compound, space group, experiment, functional, remark, result
monoclinic GaLiBr4, "P2_1/c, monoclinic", -, r²SCAN and r²SCAN+rVV10, -, ε_∞ 3.25; ε_ion 2.76; refr. index 1.80; birefringence Δn 0.060; R (below E_g) 0.082; α_e 17.1 Å³ per formula unit
AgCuCdSiSe4, I-4, -, DFT (r2SCAN), -, ε_∞ 8.09; ε_ion 3.03; refr. index 2.84; birefringence Δn 0.000; R (below E_g) 0.230; α_e 32.1 Å³ per formula unit
triclinic TiF4, "P-1, triclinic", -, r²SCAN and r²SCAN+rVV10, -, ε_∞ 2.41; ε_ion 3.49; refr. index 1.55; birefringence Δn 0.121; R (below E_g) 0.047; α_e 4.91 Å³ per formula unit
Ag3NiF7, C2/m, -, PBEsol+U, has imaginary modes, ε_∞ 18.3; refr. index 4.28; birefringence Δn 4.746; R (below E_g) 0.386; α_e 30.2 Å³ per formula unit; maximum polar-mode LO frequency ω_LO 516 cm-1
Ag3InF7, Cm, -, hybrid DFT (HSE06), -, ε_∞ 6.19; refr. index 2.49; birefringence Δn 1.676; R (below E_g) 0.182; α_e 23.8 Å³ per formula unit
triclinic Nb3Sc11O24, "P1, triclinic", -, hybrid DFT (HSE06), -, ε_∞ 4.45; refr. index 2.11; birefringence Δn 0.055; R (below E_g) 0.127; α_e 55.1 Å³ per formula unit
Ho3ScO6, R-3, -, DFT (r2SCAN), -, ε_∞ 3.87; ε_ion 8.80; refr. index 1.97; birefringence Δn 0.020; R (below E_g) 0.106; α_e 16.1 Å³ per formula unit
orthorhombic AgK2Sb, "Cmcm, orthorhombic", -, hybrid DFT (HSE06), -, ε_∞ 6.35; refr. index 2.52; birefringence Δn 0.472; R (below E_g) 0.187; α_e 20.4 Å³ per formula unit
triclinic Cs2Al2O9As2, "P-1, triclinic", -, DFT (r2SCAN), -, ε_∞ 2.53; ε_ion 3.81; refr. index 1.59; birefringence Δn 0.022; R (below E_g) 0.052; α_e 21.5 Å³ per formula unit
orthorhombic TaCa3N3, "Cmcm, orthorhombic", -, hybrid DFT (HSE06), -, ε_∞ 8.11; refr. index 2.85; birefringence Δn 1.451; R (below E_g) 0.231; α_e 20.1 Å³ per formula unit
trigonal Al2InF9, "P321, trigonal", -, DFT (r2SCAN), -, ε_∞ 2.02; ε_ion 3.03; refr. index 1.42; birefringence Δn 0.016; R (below E_g) 0.030; α_e 8.89 Å³ per formula unit
Na2UF8, I4/mmm, -, DFT (r2SCAN), has imaginary modes, ε_∞ 2.30; ε_ion 2.78; refr. index 1.52; birefringence Δn 0.029; R (below E_g) 0.042; α_e 11.4 Å³ per formula unit
monoclinic SiTe2, "P2_1/c, monoclinic", -, r²SCAN and r²SCAN+rVV10, -, ε_∞ 7.77; ε_ion 1.16; refr. index 2.79; birefringence Δn 0.260; R (below E_g) 0.223; α_e 16.7 Å³ per formula unit
triclinic Cr2MgF12, "P-1, triclinic", -, r²SCAN+U+rVV10 and HSE06, -, ε_∞ 2.60; ε_ion 2.72; refr. index 1.61; birefringence Δn 0.022; R (below E_g) 0.055; α_e 14.6 Å³ per formula unit
orthorhombic ErNaGeO4, "Pnma, orthorhombic", -, hybrid DFT (HSE06), -, ε_∞ 2.96; refr. index 1.72; birefringence Δn 0.035; R (below E_g) 0.070; α_e 8.91 Å³ per formula unit
tetragonal MnCaSi, "P4/nmm, tetragonal", -, hybrid DFT (HSE06), -, ε_∞ 15.7; refr. index 3.96; birefringence Δn 0.590; R (below E_g) 0.357; α_e 12.3 Å³ per formula unit
tetragonal ZnSr2N2, "I4/mmm, tetragonal", -, DFT (r2SCAN), -, ε_∞ 5.61; ε_ion 9.77; refr. index 2.37; birefringence Δn 0.448; R (below E_g) 0.165; α_e 13.7 Å³ per formula unit
Bi2Ti4O11, C2/c, -, hybrid DFT (HSE06), -, ε_∞ 5.49; refr. index 2.34; birefringence Δn 0.115; R (below E_g) 0.161; α_e 29.9 Å³ per formula unit
rhombohedral CaZr4P6O24, "R-3, rhombohedral", -, DFT (r2SCAN), -, ε_∞ 2.87; ε_ion 6.29; refr. index 1.69; birefringence Δn 0.005; R (below E_g) 0.066; α_e 46.9 Å³ per formula unit
orthorhombic MgBa3GeN4, "Pnna, orthorhombic", -, DFT (r2SCAN), -, ε_∞ 6.10; ε_ion 16.2; refr. index 2.47; birefringence Δn 0.048; R (below E_g) 0.179; α_e 25.0 Å³ per formula unit
CrNbO4, C2/m, -, hybrid DFT (HSE06), -, ε_∞ 4.53; refr. index 2.13; birefringence Δn 0.088; R (below E_g) 0.130; α_e 9.69 Å³ per formula unit
tetragonal AgErS2, "I4_1md, tetragonal", -, hybrid DFT (HSE06), -, ε_∞ 6.42; refr. index 2.53; birefringence Δn 0.113; R (below E_g) 0.188; α_e 13.2 Å³ per formula unit
Cs2Cd(SeO3)2, R-3m, -, DFT (r2SCAN), -, ε_∞ 3.15; ε_ion 4.57; refr. index 1.77; birefringence Δn 0.138; R (below E_g) 0.078; α_e 20.6 Å³ per formula unit
rhombohedral YBiB2O6, "R-3, rhombohedral", -, hybrid DFT (HSE06), -, ε_∞ 3.66; refr. index 1.91; birefringence Δn 0.110; R (below E_g) 0.098; α_e 14.0 Å³ per formula unit
tetragonal GaIn2As3, "I-4m2, tetragonal", -, hybrid DFT (HSE06), -, ε_∞ 11.6; refr. index 3.41; birefringence Δn 0.015; R (below E_g) 0.298; α_e 29.2 Å³ per formula unit
manganese cordierite Al4Mn2Si5O18, -, "refractive index 1.537 (cordierite, single crystal, at 589 nm, least principal value)", hybrid DFT (HSE06), -, ε_∞ 2.36; refr. index 1.54; birefringence Δn 0.025; R (below E_g) 0.045; α_e 29.9 Å³ per formula unit
triclinic FeS6F2, "P-1, triclinic", -, hybrid DFT (HSE06), -, ε_∞ 4.31; refr. index 2.07; birefringence Δn 0.413; R (below E_g) 0.122; α_e 20.8 Å³ per formula unit
monoclinic ZrSnP2O8, "C2/m, monoclinic", -, DFT (r2SCAN), has imaginary modes, ε_∞ 3.49; refr. index 1.87; birefringence Δn 0.098; R (below E_g) 0.092; α_e 18.2 Å³ per formula unit; maximum polar-mode LO frequency ω_LO 1177 cm-1
alpha-In2CdSe4, -, -, r²SCAN and r²SCAN+rVV10, -, ε_∞ 6.69; ε_ion 3.63; refr. index 2.59; birefringence Δn 0.025; R (below E_g) 0.196; α_e 31.3 Å³ per formula unit
X1-La2SiO5, -, "refractive index 1.875 (at 589 nm, greatest principal value)", DFT (r2SCAN), -, ε_∞ 3.63; ε_ion 11.0; refr. index 1.91; birefringence Δn 0.040; R (below E_g) 0.097; α_e 13.1 Å³ per formula unit
monoclinic ZnSeO4·H2O, "C2/c, monoclinic", -, hybrid DFT (HSE06), -, ε_∞ 2.81; refr. index 1.68; birefringence Δn 0.091; R (below E_g) 0.064; α_e 8.65 Å³ per formula unit
monoclinic BaCo3P4O14, "P2_1/c, monoclinic", -, hybrid DFT (HSE06), -, ε_∞ 2.89; refr. index 1.70; birefringence Δn 0.036; R (below E_g) 0.067; α_e 24.6 Å³ per formula unit